Calculated properties

GGA-PBEsol gives V<sub>2</sub>SnCGe<sub>2</sub> (space group I-4m2) a ΔE<sub>f</sub> of 0.27 eV per atom.